Simulation summary

NbRu3 (I4/mmm), -2.4% uniaxial strain along [001] by optB88-vdW => average volume per atom 15 Å3/atom